Computed values

crystal, system, theory, remark, result
a-InGaZnO (In:Ga:Zn = 5:1:6), "In atom (with a share of the trapped electrons; neighbours O at 2.07, 2.12, 2.14 and 2.16 Å; nearest metal In at 3.02 Å; 1.91 Å from the defect) at an O vacancy (charge 0; the missing O was bonded to 2 In and 2 Zn; nearest metals In at 1.8 Å, In at 1.9 Å, Zn at 2.0 Å, Zn at 2.6 Å and Ga at 3.7 Å)", r2SCAN meta-GGA, a learned potential made the glass, number of s electrons gained within the atom's sphere on introducing the defect 0.05
hydroxylated hexagonal La2O3(0001) (10.0 OH nm⁻²), "reaction O-H* + O-TiCl3* → (O)2TiCl2* + HCl (later ligand exchange; following O-H* + TiCl4 → O-TiCl3* + HCl; the grafted Ti is bonded to one O and two OH of the surface), 1.20 nm² simulation cell", rev-vdW-DF2//r2SCAN+rVV10, not checked against measurements, "net reaction energy to the desorbed, separated products 1.28 eV"